With DFT (r2SCAN), we obtain for an O atom (bonded to 1 In and 2 Zn; 2.64 Å from the defect) at interstitial H (charge -1; as H on metal; nearest metals In at 1.9 Å, In at 2.1 Å, Ga at 3.1 Å, Zn at 3.3 Å and Zn at 3.5 Å) in amorphous InGaZnO4 of low density (5.24 g/cm³) (remark: not checked against measurements; a learned potential made the glass; usually not the lowest form at this charge; without the cell's charged background, about 0.2 eV higher per unit of positive charge; with the core hole its sign may differ) an initial-state O 1s core-level binding energy shift relative to the O average in the defect-free film of -0.33 eV and an initial-state oxygen 1s core-electron binding energy minus that of the same atom without the defect of -0.10 eV. Calculations on an O atom (bonded to 2 In and 1 Ga; 2.80 Å from the defect) at interstitial H (charge +1; as a hydroxyl; nearest metals Zn at 2.3 Å, In at 2.5 Å, Zn at 2.6 Å, In at 2.7 Å and Zn at 3.2 Å) in amorphous In-Ga-Zn oxide (In:Ga:Zn = 1:1:2) with DFT (r2SCAN) (remark: not checked against measurements; a learned potential made the glass; without the cell's charged background, about 0.2 eV higher per unit of positive charge; with the core hole its sign may differ) yield an initial-state O 1s core-level binding energy shift relative to the O average in the defect-free film of -0.12 eV and an initial-state oxygen 1s core-electron binding energy minus that of the same atom without the defect of 0.22 eV. With DFT (r2SCAN), we obtain for an O atom (bonded to 3 Ga; 3.87 Å from the defect) at an O vacancy (charge +2; the missing O was bonded to 3 In; nearest metals In at 2.3 Å, In at 2.5 Å, In at 2.7 Å, Ga at 3.3 Å and Ga at 3.9 Å) in amorphous In-Ga-Zn oxide (In:Ga:Zn = 1:2:1) (remark: not checked against measurements; a learned potential made the glass; without the cell's charged background, about 0.2 eV higher per unit of positive charge; with the core hole its sign may differ) an initial-state O 1s core-level binding energy shift relative to the O average in the defect-free film of 0.63 eV and an initial-state oxygen 1s core-electron binding energy minus that of the same atom without the defect of 0.01 eV. With DFT (r2SCAN), we obtain for an O atom (bonded to 2 Ga and 1 Zn; 2.72 Å from the defect) at an O vacancy holding one H (charge +1; as H on metal; the missing O was bonded to 2 Ga and 2 Zn; nearest metals Ga at 1.7 Å, Zn at 2.5 Å, Zn at 2.7 Å, Zn at 3.4 Å and Ga at 3.6 Å) in amorphous Ga-Zn oxide (Ga:Zn = 1:2) (remark: not checked against measurements; a learned potential made the glass; includes a lasting rearrangement of the glass; without the cell's charged background, about 0.2 eV higher per unit of positive charge; with the core hole its sign may differ) an initial-state O 1s core-level binding energy shift relative to the O average in the defect-free film of 0.14 eV and an initial-state oxygen 1s core-electron binding energy minus that of the same atom without the defect of -0.16 eV. Calculations on an O atom (neighbours Ga at 1.82 Å (which has 5 O), Zn at 1.89 Å (4 O), Zn at 1.99 Å (3 O); 2.48 Å from the defect) at an O vacancy (charge 0; the missing O was bonded to 2 Ga and 2 Zn; nearest metals Zn at 1.6 Å, Ga at 1.6 Å, Zn at 2.2 Å, Ga at 2.3 Å and Ga at 3.2 Å) in amorphous Ga-Zn-O with Ga:Zn = 5:1 with DFT (r2SCAN) (remark: not checked against measurements; a learned potential made the glass; with the core hole its sign may differ) yield an initial-state O 1s core-level binding energy shift relative to the O average in the defect-free film of -1.17 eV and an initial-state oxygen 1s core-electron binding energy minus that of the same atom without the defect of -0.64 eV. Calculations on an O atom (bonded to 3 Ga; 2.46 Å from the defect) at an O vacancy holding two H (charge 0; as two H on metals; the missing O was bonded to 3 Ga; nearest metals Ga at 1.9 Å, Ga at 2.0 Å, Ga at 2.4 Å, Ga at 3.3 Å and Ga at 3.4 Å) in amorphous Ga-Zn-O with Ga:Zn = 2:1 with DFT (r2SCAN) (remark: not checked against measurements; a learned potential made the glass; with the core hole its sign may differ) yield an initial-state O 1s core-level binding energy shift relative to the O average in the defect-free film of 0.07 eV and an initial-state oxygen 1s core-electron binding energy minus that of the same atom without the defect of 0.15 eV. Calculations on an O atom (bonded to 4 Zn; 3.56 Å from the defect) at interstitial H (charge +1; as a hydroxyl; nearest metals Zn at 2.4 Å, Zn at 2.4 Å, Zn at 2.6 Å, Zn at 2.8 Å and Zn at 2.8 Å) in amorphous Ga-Zn-O with Ga:Zn = 1:5 with DFT (r2SCAN) (remark: not checked against measurements; a learned potential made the glass; includes a lasting rearrangement of the glass; without the cell's charged background, about 0.2 eV higher per unit of positive charge; with the core hole its sign may differ) yield an initial-state O 1s core-level binding energy shift relative to the O average in the defect-free film of 0.15 eV and an initial-state oxygen 1s core-electron binding energy minus that of the same atom without the defect of 0.07 eV. With DFT (r2SCAN), we obtain for an O atom (bonded to 4 In; 2.87 Å from the defect) at interstitial H (charge -1; as a hydroxyl; nearest metals Zn at 2.4 Å, In at 2.6 Å, In at 2.7 Å, In at 2.7 Å and In at 2.8 Å) in amorphous oxide with a metal composition of In:Ga:Zn = 5:1:3 (remark: not checked against measurements; a learned potential made the glass; it may ionize in a larger cell; metals trap two of the electrons, and in HSE06 such forms are almost never as stable as charge +1; without the cell's charged background, about 0.2 eV higher per unit of positive charge; with the core hole its sign may differ) an initial-state O 1s core-level binding energy shift relative to the O average in the defect-free film of 0.46 eV and an initial-state oxygen 1s core-electron binding energy minus that of the same atom without the defect of 0.26 eV. With DFT (r2SCAN), we obtain for an O atom (neighbours Zn at 1.93 Å (which has 4 O), In at 2.09 Å (4 O), In at 2.29 Å (5 O), Zn at 2.42 Å (5 O); 2.71 Å from the defect) at an O vacancy (charge +2; the missing O was bonded to 2 In and 1 Ga; nearest metals In at 2.2 Å, Ga at 2.7 Å, Zn at 2.7 Å, In at 2.7 Å and Zn at 3.0 Å) in amorphous oxide with a metal composition of In:Ga:Zn = 2:1:1 (remark: not checked against measurements; a learned potential made the glass; without the cell's charged background, about 0.2 eV higher per unit of positive charge; with the core hole its sign may differ) an initial-state O 1s core-level binding energy shift relative to the O average in the defect-free film of 0.53 eV and an initial-state oxygen 1s core-electron binding energy minus that of the same atom without the defect of 0.69 eV. Calculations on an O atom (bonded to 2 Ga and 1 Zn; 3.10 Å from the defect) at an O vacancy (charge +2; the missing O was bonded to 2 Ga and 1 Zn; nearest metals Ga at 2.3 Å, Zn at 2.7 Å, Ga at 3.2 Å, Ga at 3.4 Å and Zn at 3.5 Å) in amorphous In-Ga-Zn oxide (In:Ga:Zn = 1:3:2) with DFT (r2SCAN) (remark: not checked against measurements; a learned potential made the glass; without the cell's charged background, about 0.2 eV higher per unit of positive charge; with the core hole its sign may differ) yield an initial-state O 1s core-level binding energy shift relative to the O average in the defect-free film of -0.18 eV and an initial-state oxygen 1s core-electron binding energy minus that of the same atom without the defect of 0.32 eV. Calculations on an O atom (bonded to 3 In and 1 Ga; 2.87 Å from the defect) at an O vacancy holding two H (charge +2; as one H on metal and a hydroxyl; the missing O was bonded to 2 In, 1 Ga and 1 Zn; nearest metals Zn at 1.9 Å, In at 2.2 Å, Ga at 2.4 Å, In at 2.6 Å and Zn at 3.2 Å) in amorphous oxide with a metal composition of In:Ga:Zn = 2:1:2 with DFT (r2SCAN) (remark: not checked against measurements; a learned potential made the glass; without the cell's charged background, about 0.2 eV higher per unit of positive charge; with the core hole its sign may differ) yield an initial-state O 1s core-level binding energy shift relative to the O average in the defect-free film of 0.45 eV and an initial-state oxygen 1s core-electron binding energy minus that of the same atom without the defect of 0.32 eV. Calculations on an O atom (bonded to 3 Ga; 2.79 Å from the defect) at interstitial H (charge -1; as H on metal; nearest metals Ga at 1.6 Å, In at 2.5 Å, Ga at 3.0 Å, Ga at 3.2 Å and Ga at 3.5 Å) in amorphous In-Ga oxide (In:Ga = 1:5) with DFT (r2SCAN) (remark: not checked against measurements; a learned potential made the glass; usually not the lowest form at this charge; without the cell's charged background, about 0.2 eV higher per unit of positive charge; with the core hole its sign may differ) yield an initial-state O 1s core-level binding energy shift relative to the O average in the defect-free film of 0.45 eV and an initial-state oxygen 1s core-electron binding energy minus that of the same atom without the defect of -0.21 eV.